Computed values

Compound  Space group  Theory  Result
MgZr5In3  P63/mcm  DFT (r2SCAN)  r2SCAN pairing gap variation over the Fermi surface, with spin-orbit correction if any 75 %; clean-limit London penetration depth (r2SCAN, with any spin-orbit correction) 75 nm; ξ_0 (clean limit, r2SCAN + any SOC correction) 254 nm; λ⟨ω²⟩ (r2SCAN, with any SOC correction) 130 meV²; ω_log (r2SCAN, with any SOC correction) 14.0 meV; J_d (clean limit) 7 MA/cm²
YZr2N3  I4/mmm  DFT (r2SCAN)  r2SCAN pairing gap variation over the Fermi surface, with spin-orbit correction if any 38 %; clean-limit London penetration depth (r2SCAN, with any spin-orbit correction) 41 nm; ξ_0 (clean limit, r2SCAN + any SOC correction) 85 nm; λ⟨ω²⟩ (r2SCAN, with any SOC correction) 961 meV²; ω_log (r2SCAN, with any SOC correction) 29.0 meV
Nb4NiGa  P4/mcc  DFT (r2SCAN)  r2SCAN pairing gap variation over the Fermi surface, with spin-orbit correction if any 28 %; clean-limit London penetration depth (r2SCAN, with any spin-orbit correction) 104 nm; ξ_0 (clean limit, r2SCAN + any SOC correction) 45 nm; λ⟨ω²⟩ (r2SCAN, with any SOC correction) 237 meV²; logarithmically averaged phonon energy ħω_log 17.4 meV
Ti4GeN3  P63/mmc  DFT (r2SCAN)  r2SCAN pairing gap variation over the Fermi surface, with spin-orbit correction if any 49 %; clean-limit London penetration depth (r2SCAN, with any spin-orbit correction) 57 nm; ξ_0 (clean limit, r2SCAN + any SOC correction) 105 nm; λ⟨ω²⟩ (r2SCAN, with any SOC correction) 917 meV²; ω_log (r2SCAN, with any SOC correction) 31.9 meV
ScTi2N3  Immm  DFT (r2SCAN)  r2SCAN pairing gap variation over the Fermi surface, with spin-orbit correction if any 54 %; clean-limit London penetration depth (r2SCAN, with any spin-orbit correction) 40 nm; ξ_0 (clean limit, r2SCAN + any SOC correction) 133 nm; λ⟨ω²⟩ (r2SCAN, with any SOC correction) 1068 meV²; ω_log (r2SCAN, with any SOC correction) 36.2 meV
ZnTi3N2  P63/mmc  DFT (r2SCAN)  r2SCAN pairing gap variation over the Fermi surface, with spin-orbit correction if any 270 %; clean-limit London penetration depth (r2SCAN, with any spin-orbit correction) 90 nm; ξ_0 (clean limit, r2SCAN + any SOC correction) 1068 nm; λ⟨ω²⟩ (r2SCAN, with any SOC correction) 438 meV²; logarithmically averaged phonon energy ħω_log 20.5 meV
CaLa2Ru6P6  Immm  DFT (r2SCAN)  r2SCAN pairing gap variation over the Fermi surface, with spin-orbit correction if any 97 %; clean-limit London penetration depth (r2SCAN, with any spin-orbit correction) 76 nm; ξ_0 (clean limit, r2SCAN + any SOC correction) 208 nm; λ⟨ω²⟩ (r2SCAN, with any SOC correction) 286 meV²; ω_log (r2SCAN, with any SOC correction) 14.6 meV
Zr2NiGe2  C2/m  DFT (r2SCAN)  r2SCAN pairing gap variation over the Fermi surface, with spin-orbit correction if any 46 %; clean-limit London penetration depth (r2SCAN, with any spin-orbit correction) 90 nm; ξ_0 (clean limit, r2SCAN + any SOC correction) 241 nm; λ⟨ω²⟩ (r2SCAN, with any SOC correction) 183 meV²; ω_log (r2SCAN, with any SOC correction) 17.3 meV; B_c(0 K) 12 mT